DFT results

Crystal & Symmetry & Case & Method & Remark & Result \\
\hline
Ga$_3$Al$_3$N$_5$P & Pmm2 & under uniaxial strain of -0.5% in the [010] direction & DFT-r2SCAN & doubtful: the average over energy may be far from the value at the Fermi level itself, and can even change the other way & average DOS within approximately ±0.4 eV of the Fermi level 0.031 states/eV per atom \\
Mg-Zr-Pt compound MgZr$_2$Pt$_9$ & P4/mmm & (110) plane strained biaxially by -1% & HSEsol & - & calculated VBM–CBM gap 0.00 eV \\
C$_4$H$_4$TlI$_3$N$_2$ & P$\bar{1}$ & under uniaxial strain of +1.5% in the [010] direction & r2SCAN+D3(BJ) & - & longest N–neighbour distance in the first coordination sphere 1.334 Å \\
MgAgZn$_2$S$_4$ (magnesium silver zinc sulfide) & Ama2 & - & DFT-PBEsol & - & bulk modulus 69 GPa \\
NbMnAl & P63/mmc & - & DFT-PBEsol & - & volume 14.6 Å³ per atom \\
Ga$_2$AlN$_2$Sb & P6$_3$mc & under an applied pressure of 0.5 GPa & rev-vdW-DF2 & - & volume 16.2 Å³ per atom \\
Rb$_3$SbSeTe$_3$ & R3m & - & PET-OMat-S (machine-learned potential) & - & volume 43.6 Å³ per atom \\
Ru-Cu-Al compound Ru$_4$CuAl$_3$ & R$\bar{3}$m & - & SevenNet-l3i5 (machine-learned potential) & - & ΔH$_f$ -0.40 eV/atom \\
In$_3$Ga$_5$Se$_5$S$_3$ & P3m1 & ε$_{biax}$ = +1.5% in the (0001) plane, all other strains zero & r2SCAN+D3(BJ) & - & directional harmonic mean hole mass ⟨1/m$_h$*⟩⁻¹ 0.367 m₀; strain energy per atom 3.888 meV atom⁻¹; ⟨σ$_∥$⟩ (tension positive) 1.712 GPa \\
Ag-Cu compound AgCu$_3$ & C2/m & (001) plane strained biaxially by +1.2% & PET-MAD-S 1.6 (machine-learned potential) & - & strain energy per atom 1.509 meV atom⁻¹; ⟨σ$_∥$⟩ (tension positive) 1.476 GPa \\
FeV$_2$InN (iron vanadium indium nitride) & P4/mmm & - & DFT-PBEsol & without LO-TO splitting & highest Γ-point phonon frequency 619 cm^-1 \\
Ir4Bi4TeS3 & R3 & - & LAK & - & absorption edge at α = 10 μm⁻¹ 1.395 eV; optical reflectivity at a wavelength of 589 nm 52.60 %; refractive index at a wavelength of 589 nm 4.729; imaginary refractive index (589 nm) 2.661; refractive index at a wavelength of 193 nm 1.622; imaginary refractive index (193 nm) 2.278 \\
Hf-Ti-Zn-Al compound HfTi$_2$Zn$_2$Al$_2$ & Cm & Cm-ordered, unlike-pair fraction 50% & DFT-r2SCAN & - & average DOS within approximately ±0.4 eV of the Fermi level 0.685 states/eV per atom; E − E(Cmmm ordering) 2.216 meV atom⁻¹ \\
Ag4SnTe4 & I-42m & - & DFT-PBEsol & - & volume 28.4 Å³ per atom \\
CuAg$_3$Si$_2$Se$_6$ & P1 & - & MS-PBEl & - & average DOS within approximately ±0.4 eV of the Fermi level 0.117 states/eV per atom \\
C$_6$H$_6$BFO$_2$ & P2$_1$/c & - & HSE06+D3 & - & conduction-band effective mass 2.70 m₀ \\